Simulation summary

An O atom (bonded to 2 In and 2 Zn; 3.80 Å from the defect) at interstitial H (charge -1; as a hydroxyl; nearest metals Zn at 2.1 Å, Zn at 2.4 Å, In at 2.7 Å, In at 2.8 Å and In at 2.9 Å) in amorphous In-Zn oxide (In:Zn = 2:1) was studied in r2SCAN meta-GGA (remark: not checked against measurements; a learned potential made the glass; it may ionize in a larger cell; metals trap two of the electrons, and in HSE06 such forms are almost never as stable as charge +1; without the cell's charged background, about 0.2 eV higher per unit of positive charge; with the core hole its sign may differ), where its initial-state ΔBE(O 1s) vs. the O mean in the defect-free film equals -0.09 eV and its initial-state ΔBE(O 1s) vs. the same atom without the defect equals 0.07 eV.

An O atom (neighbours Zn at 1.96 Å (which has 4 O), Zn at 1.98 Å (4 O), Zn at 2.03 Å (4 O), In at 2.20 Å (5 O); 2.44 Å from the defect) at an O vacancy (charge 0; the missing O was bonded to 2 In and 2 Zn; nearest metals In at 1.6 Å, In at 1.9 Å, Zn at 2.3 Å, Zn at 2.7 Å and Zn at 2.9 Å) in amorphous 5:1:6 indium-gallium-zinc oxide (1 eV line broadening, absolute energy scale set by the measured peak of ZnO) was studied in r²SCAN with half a core hole (remark: such values missed their lab check; a learned potential made the glass), where its X-ray absorption onset E_onset at the O K edge (0.25 Mb criterion) equals 531.88 eV, its E_centroid (O K-edge XAS, 528–548 eV) equals 538.34 eV and its O K-edge NEXAFS peak energy (sole peak) equals 535.5 eV.

dissociation of adsorbed NH2 into NH* and H* on Al-terminated NiAl(100) was studied in harmonic transition-state theory on RPBE//rev-vdW-DF2, where its log₁₀ of the forward rate constant k_f (s⁻¹) at 200 °C equals 0.9, its log₁₀ of the forward rate constant k_f (s⁻¹) at 300 °C equals 3.1, its log₁₀ of the forward rate constant k_f (s⁻¹) at 400 °C equals 4.6 and its lg(k_rev/s⁻¹) at 300 °C, site-normalised, unit coverages equals 5.2.

Cr on Ga's site in zinc-blende GaSb in F-43m (in its lowest form at each charge) was studied in r2SCAN meta-GGA (remark: not checked against measurements), where its E(0/-) - E_VBM equals 0.25 eV, its shift per unit pressure of the (0/-1) defect level measured from the valence band edge, E_T − E_V equals 5 meV/GPa and its pressure dependence of the (0/-1) level depth below E_C, d(E_C − E_T)/dP equals 136 meV/GPa.

One impact of a neutral 25 eV Ar atom on α-cristobalite SiO2(101) with 4.9 single silanols per nm², after adding 2.5 HCl per nm² (incident along the normal, aimed at a point 0.1 Å from the highest Si atom, on a line that passes 1.16 Å from H 0.5 Å above the top and 0.81 Å from O 0.1 Å below the top, slab at 0 K, depths below the host's highest atom, negative above it) was studied in r²SCAN molecular dynamics (remark: the total energy wasn't well conserved; one trajectory, not a mean), where its slab KE at t = 1.2 fs equals 0.00 eV, its slab KE at t = 7.1 fs equals 0.00 eV, its slab KE at t = 13 fs equals 0.00 eV, its slab KE at t = 19 fs equals 0.07 eV, its slab KE at t = 26.3 fs equals 2.68 eV and its slab KE at t = 27.6 fs equals 3.99 eV.

AlClI3* → AlClI2* + I* on the Al-terminated D0₂₃ ZrAl3(110) surface was studied in rev-vdW-DF2 (remark: this method puts whole depositions too far uphill), where its Δ_rE for separately adsorbed species equals -1.31 eV.

the elementary step SiHCl3* → SiHCl2* + Cl* on the Cl-precovered (8.7 per nm²) Si-terminated NiSi2(111) surface (1.15 nm² surface supercell) was studied in harmonic transition-state theory on rev-vdW-DF2 (remark: this method missed its lab check on clean surfaces' barriers; the surface itself rearranges; the barrier may be too high, as the path starts above the reactants' lowest state; the layer rearranges into a higher form than its reference, and a lower one may exist), where its log₁₀ of the forward rate constant k_f (s⁻¹) at 200 °C equals -18.6, its log₁₀ of the forward rate constant k_f (s⁻¹) at 300 °C equals -13.3 and its log₁₀ of the forward rate constant k_f (s⁻¹) at 400 °C equals -9.6.

a silicon vacancy near the interface of HfO2/SiO2 on the (110) surface of Si (4.4 Å inside the Si from Si/SiO2 interface 1 (top (110) face of Si), site with 4 bonds to Si) was studied in HSE06 hybrid DFT (remark: one site in one model; a nearby site is lower; a lower state of another sort isn't counted; this method missed its lab check), where its vertical trap level E_T − E_V(Si) for charge 0 → -1 equals 1.01 eV, its lattice relaxation energy following the vertical 0 → -1 transition equals 0.28 eV, its vertical trap level E_T − E_V(Si) for charge -1 → 0 equals 0.32 eV, its lattice relaxation energy following the vertical -1 → 0 transition equals 0.41 eV and its mass-weighted atomic displacement on charge capture or emission, ΔQ (0/-1) equals 9.5 amu^½ Å.